Compound  Space group  Method  Result
AgInF6  R-3  r2SCAN+rVV10  mass density 5.23 g/cm3; energy relative to competing phases 39 meV atom⁻¹; cohesive energy 3.36 eV per atom
Zn$_2$PbO$_4$  #91  r2SCAN+U  mass density 7.78 g/cm3; energy relative to competing phases 14 meV atom⁻¹
SnTaLu$_2$C$_2$  #194  r2SCAN meta-GGA  mass density 11.36 g/cm3; energy relative to competing phases -36 meV atom⁻¹; cohesive energy 6.62 eV per atom; DOS at E$_F$ 0.18 per eV per atom
GdLi$_2$SiO$_3$N  #8  r2SCAN meta-GGA  mass density 5.25 g/cm3; energy relative to competing phases 80 meV atom⁻¹; cohesive energy 5.64 eV per atom
AlCaGeN$_3$  #4  r2SCAN meta-GGA  mass density 4.01 g/cm3; energy relative to competing phases -11 meV atom⁻¹; cohesive energy 5.08 eV per atom
ScMn$_2$SbO$_6$  #15  r2SCAN+U  mass density 4.99 g/cm3; energy relative to competing phases -26 meV atom⁻¹
ZnTeO$_4$  #83  DFT (PBEsol)  mass density 5.07 g/cm3; energy relative to competing phases 58 meV atom⁻¹
GeSi  R-3m  r2SCAN meta-GGA  mass density 3.91 g/cm3; energy relative to competing phases 14 meV atom⁻¹; cohesive energy 4.26 eV per atom